DFT results

zinc-blende GaAs [F-43m], P on Ga's site, charge +1, 1 unpaired electron, no free-carrier scattering, 1e20 defects/cm³, 300 K, relaxation-time approximation | PBEsol (partly with r2SCAN force constants) + T-matrix and Boltzmann transport (remark: the same calculation in r2SCAN missed its lab check on dopants that give free carriers; the defect's scattering is probably a little low; leaves out scattering by the defect's spin or reorientation; from a small supercell, whose images affect the defect strongly) | phonon frequency (below which 50% of the heat is carried): 1.4 THz | phonon mean free path (below which 50% of the heat is carried): 98 nm
AlAs (aluminum arsenide), 300 K, relaxation-time approximation | r2SCAN + Boltzmann transport (3- and 4-phonon and isotope scattering) | phonon frequency (below which 10% of the heat is carried): 0.96 THz | phonon frequency (below which 50% of the heat is carried): 2.6 THz | phonon frequency (below which 90% of the heat is carried): 3.7 THz
4H-SiC [P63mc], N on C's site, 4H polytype, hexagonal (h) C site, charge +1, no free-carrier scattering, 1e20 defects/cm³, 300 K, relaxation-time approximation | r2SCAN + T-matrix and Boltzmann transport (remark: this method missed its lab check on dopants that give free carriers; the defect's scattering is probably a little low) | phonon frequency (below which 50% of the heat is carried): 4.8 THz | phonon mean free path (below which 50% of the heat is carried): 880 nm
zinc blende Ge₀.₅Si₀.₅, iron in an interstitial position, ordered model, neutral, 2 unpaired electrons, 1e20 defects/cm³, 300 K, relaxation-time approximation | PBEsol (partly with r2SCAN force constants) + T-matrix and Boltzmann transport (remark: the same calculation in r2SCAN missed its lab check; leaves out scattering by the defect's spin or reorientation; from a small supercell, whose images affect the defect strongly; the real, disordered material conducts heat much less well) | phonon frequency (below which 50% of the heat is carried): 1.6 THz | phonon mean free path (below which 50% of the heat is carried): 800 nm
beta-gallium(III) oxide [C2/m], copper in an interstitial position, charge +1, no free-carrier scattering, 1e20 defects/cm³, 300 K, relaxation-time approximation | r2SCAN + T-matrix and Boltzmann transport (remark: this method missed its lab check on dopants that give free carriers; the defect's scattering is probably a little low) | phonon frequency (below which 50% of the heat is carried): 2.1 THz | phonon mean free path (below which 50% of the heat is carried): 77 nm
cubic BAs [F-43m], H on As's site, neutral, H relaxed off the site, 1e20 defects/cm³, 300 K, relaxation-time approximation | HSE06 (partly with r2SCAN force constants) + T-matrix and Boltzmann transport (remark: the same calculation in r2SCAN missed its lab check; from a small supercell, whose images affect the defect strongly) | phonon frequency (below which 50% of the heat is carried): 1.8 THz | phonon mean free path (below which 50% of the heat is carried): 690 nm
zinc blende boron phosphide [F4̄3m], antimony replacing phosphorus, neutral, 1e20 defects/cm³, 300 K, relaxation-time approximation | HSE06 (partly with r2SCAN force constants) + T-matrix and Boltzmann transport (remark: the same calculation in r2SCAN missed its lab check) | phonon frequency (below which 50% of the heat is carried): 6.1 THz | phonon mean free path (below which 50% of the heat is carried): 100 nm
c-boron nitride, phosphorus in an interstitial position, charge +3, no free-carrier scattering, 1e20 defects/cm³, 300 K, relaxation-time approximation | r2SCAN + T-matrix and Boltzmann transport (remark: this method missed its lab check on dopants that give free carriers; the defect's scattering is probably a little low) | phonon frequency (below which 50% of the heat is carried): 4.8 THz | phonon mean free path (below which 50% of the heat is carried): 810 nm